Computed values

According to r²SCAN, LaYS3 (P21/m) has a mean atomic volume of 25.3 Å³ per atom.